1. gas-phase reaction Rh(MeCp)(C2H4)2 → Rh(C2H4)2 + MeCp: a collision-limit estimate on PBE0-D3(BJ) (remark: not checked against measurements) log10 of an upper bound on the high-pressure rate constant in s⁻¹ (200 °C) -15.0, log10 of an upper bound on the high-pressure rate constant in s⁻¹ (300 °C) -8.8, log10 of an upper bound on the high-pressure rate constant in s⁻¹ (400 °C) -4.5
2. the gas-phase dissociative ionization e⁻ + PHBr2 → PBr2 + H⁺ + 2 e⁻: PBE0-D3(BJ)//ωB97X-D3(BJ) (remark: not checked against measurements) thermochemical threshold energy at 0 K 16.54 eV
3. pristine Cu(111), ordered monolayer of the carboxylic acid C13H23F3O2 (R-COOH → RCOO* + ½ H2, R = 12,12,12-trifluorododecyl), 3.04 molecules/nm², 1 per cell: optB88-vdW on rev-vdW-DF2 geometries (remark: this kind of calculation missed its lab check; such changes were mostly too negative; noisy by about 0.05 eV) change in work function on coating -0.19 eV
4. α-gallium mononitride, sodium replacing gallium, charge -1, spin 1/2, about Cs symmetry, nucleus: Ga with 4 N at 1.93 to 1.95 Å, 1.95 Å from the atom with the most spin: DD-PBE0 on HSE06 geometries quadrupole coupling eQVzz/h of ⁶⁹Ga 16.3 MHz, net spin on the atom (in its Voronoi cell) -0.004 electrons
5. the aqueous cleavage of the Si-Si bond of SiH2(OH)-Si(OH)3 (a cluster model of silicon) by OH⁻, 3 further explicit waters, etchant at 1 mol/L, associative path: ωB97M-V/SMD//B3LYP-D4 (remark: this method missed its lab check) Gibbs energy of the reactant complex relative to the separated reactants (25 °C) -17.5 kJ/mol, Gibbs energy of the first transition state relative to the separated reactants (Si-O forms and 2 H transfers, 25 °C) 15.5 kJ/mol, Gibbs energy of the first intermediate relative to the separated reactants (adduct, 25 °C) 4.5 kJ/mol, Gibbs energy of the second transition state relative to the separated reactants (Si-Si breaks, 25 °C) 28.6 kJ/mol, Gibbs energy of the second intermediate relative to the separated reactants (with the bond broken and a new group on the center, 25 °C) -0.4 kJ/mol, Gibbs energy of the third transition state relative to the separated reactants (H transfer, 25 °C) 3.4 kJ/mol
6. aluminum-doped HfO2 in the polar Pca2_1 phase, Al on 6.25% of cation sites with compensating V_O on 1.56% of O sites, (111) film, +1% biaxial strain, one Hf30Al2O63 SQS: LDA (remark: not checked against measurements) mean static permittivity (at fixed strain) 23.2, static permittivity normal to the film (at fixed strain) 24.3, mean optical permittivity 5.05, static permittivity along the long axis a (at fixed strain) 19.7, static permittivity along b (at fixed strain) 24.2, static permittivity along the polar axis c (at fixed strain) 25.6
7. amorphous Ga-Zn-O with Ga:Zn = 1:1, Ga atom (neighbours O at 1.83, 1.84, 1.85 and 1.89 Å; nearest metal Zn at 3.00 Å; 3.2 Å from the defect) at interstitial H (charge 0; as H on metal; nearest metals Zn at 1.7 Å, Zn at 1.8 Å, Ga at 3.2 Å, Ga at 3.3 Å and Ga at 3.3 Å): LAK on r2SCAN geometries (remark: a learned potential made the glass; the structure isn't a minimum in HSE06; the isotropic part lacks core polarization; this form is never the stable one in HSE06) isotropic ⁶⁹Ga hyperfine coupling -30.4 MHz, principal ⁶⁹Ga hyperfine value (smallest in size) -29.0 MHz, principal ⁶⁹Ga hyperfine value (middle in size) -30.7 MHz, principal ⁶⁹Ga hyperfine value (largest in size) -31.4 MHz
8. ullmannite (nickel antimonide sulfide), r²SCAN geometry: GGA-PBEsol ballistic conductance per area (across the (001) plane) 0.297 ×10¹⁵ S/m², ballistic conductance per area (across the (110) plane) 0.278 ×10¹⁵ S/m², ballistic conductance per area (across the (111) plane) 0.279 ×10¹⁵ S/m²
9. SiFI* dissociation to SiI* + F* on the CoSi(100) surface exposing both Co and Si: harmonic transition-state theory on RPBE//rev-vdW-DF2 log10 of the forward rate constant in s⁻¹ (200 °C) 4.4, log10 of the forward rate constant in s⁻¹ (300 °C) 5.9, log10 of the forward rate constant in s⁻¹ (400 °C) 6.9, log10 of the backward rate constant in s⁻¹ (300 °C, per site at unit coverages) 7.0
10. reaction NiCp2* + H* → Ni(Cp)* + CpH* on Ni-terminated δ-Ni2Si(100) (axes b < a < c): r2SCAN+rVV10//rev-vdW-DF2 (remark: this method puts whole depositions too far uphill) reaction energy (each species adsorbed separately) -2.92 eV
11. β-gallium sesquioxide, lithium replacing gallium, Ga site in a shell of 4 O, mean radius 1.84 Å, charge states -1 and -2 with net moments of 1 μB and 0 μB respectively, the -2 state being metastable: DD-r2SCAN (remark: such barriers missed their lab check, and real ones can be far lower) classical capture barrier from the configuration-coordinate curves (electron capture at charge -1) 0.37 eV, Marcus capture barrier (electron capture at charge -1) 0.39 eV
12. bare Rh(111), Cl atom (in BCl2; bonded to B, and to Rh of the surface; one of 2 alike) of reacted BCl3 (split into BCl2 (on Rh) and Cl (on Rh)), coverage 1.01 per nm²: r2SCAN+rVV10 (remark: other products may be lower) bond length Cl-B 1.84 Å, bond length Cl-Rh (to the surface) 2.63 Å, height above the adsorbate-free surface's top heavy atom 2.6 Å
13. w-aluminium nitride, missing aluminum atom, most favourable atomic arrangement for each defect charge: DD-r2SCAN (remark: not checked against measurements) transition level above valence band (-1/-2) 2.95 eV, pressure coefficient of the transition level's height above the valence band (-1/-2) 10 meV/GPa, pressure coefficient of the transition level's depth below the conduction band (-1/-2) 34 meV/GPa
14. InAg2Y (space group Fm-3m), r²SCAN geometry: r2SCAN + Boltzmann transport with a constant relaxation time (remark: this method missed its lab check on Hall coefficients for a constant mean free path; the mean Hall coefficient's sign depends on the scattering that is assumed) ordinary weak-field Hall coefficient at 295 K (negative if electron-like) -0.607 ×10⁻¹⁰ m³/C
15. gas-phase reaction Zr(MeCp)(OEt)3 → Zr(MeCp)(OEt)2 + OEt: PBE0-D3(BJ) (remark: not checked against measurements) bond dissociation enthalpy at 298 K 424.2 kJ/mol, reaction entropy at 298 K and 1 bar 200 J/(mol K)
16. gaseous CuFCl⁻, singlet, anion of: chlorofluorocopper: ωB97X-D3(BJ) Cu-F distance 1.828 Å, Cu-Cl distance 2.137 Å, Cl-Cu-F angle 180 degrees
17. surface step Si3H8* + F* ⟶ SiH3SiH2SiH2* + HF* on RuSi(110) with the CsCl structure and mixed Ru/Si termination: optB88-vdW//rev-vdW-DF2 (remark: the same calculation in rev-vdW-DF2 missed its lab check; an adsorbate has partly split; a lower minimum lies just before the saddle) activation barrier from the separately adsorbed reactants 1.46 eV
18. an extra Ru atom in organosilicate glass (SiCOH) with one methyl group to three Si, charge +2, Fermi level at mid-gap, mean over cells' lowest sites: r²SCAN (remark: not checked against measurements; the glass is a bond-switching model) solution energy (against bulk Ru) 6.92 eV, solution energy (against a free Ru atom) 0.65 eV
19. one Re atom on suspended single-layer h-BN with a double vacancy: HSE06+rVV10 on r2SCAN+rVV10 geometries (remark: not checked against measurements; assumes that the spin changes freely; leaving the opening costs more) barrier to pass through the sheet from where it lands 0.75 eV
20. H-terminated Ge(111), reaction Si3H8(g) + H* → Si2H5* + SiH4(g) (exchange with a surface group; the molecule's Si atom gives one of its own H atoms to the leaving group, and takes the surface's) at a surface Ge atom, surface cell area 1.25 nm²: RPBE//r2SCAN+rVV10 (remark: not checked against measurements) adsorption energy before reaction (negative if bound) 0.28 eV, reaction energy (from the separated reactants to the separated products) -0.12 eV, reaction energy (from the separated reactants to the adsorbed products, before desorption) 0.01 eV, desorption energy of the gaseous product -0.13 eV
21. gaseous Ta(NEtMe)3⁻, doublet, anion of: tris(ethylmethylamido)tantalum: r2SCAN-D4//ωB97X-D3(BJ) (remark: the ion is at best metastable) electronic energy of the quartet relative to the doublet 0.31 eV
22. an isolated pair of neutral He and Ge atoms, lowest electronic state found, relative to the separate atoms: scalar-relativistic Hartree-Fock (remark: not checked against measurements) interaction energy (2.2 Å apart) 0.201 eV, interaction energy (2.4 Å apart) 0.104 eV
23. tantalum adatom on tungsten (110): r2SCAN+rVV10 (remark: this method missed its lab check on barriers) hopping diffusion barrier in the easiest direction 0.742 eV
24. Al in place of Ga near the interface of amorphous SiO2 atop amorphous InGaZnO4 in model 2, 4.1 Å deep in a-InGaZnO4, measured from interface 1: r²SCAN (remark: one site in one model; shallow levels aren't counted) stable charge across the gap of amorphous InGaZnO4 0.00 e